Simulation summary

Task: estimate the PBEsol result for AgK<sub>5</sub>S<sub>3</sub> (space group P-62m) (+1.5% (0001) biaxial strain) (remark: without LO-TO splitting).
Answer: highest phonon wavenumber at q = 0 (without LO–TO splitting) 249 cm⁻¹

Q: What does SevenNet-0 (machine-learned potential) give for In3Cu5O4 (space group Cm) (remark: without LO-TO splitting)?
A: The highest phonon wavenumber at q = 0 (without LO–TO splitting) is 660 cm⁻¹.

Q: What does PBEsol0 give for LaBiGa2O6 (space group P-3m1) (on the lattice of LaBiAl2O6)?
A: The calculated band gap is 3.80 eV.

Q: What does MACE-MPA-0 (machine-learned potential) give for Ga<sub>2</sub>HgBa<sub>2</sub>O<sub>6</sub> (space group R-3m)?
A: The cell volume per atom is 18.0 A^3/atom.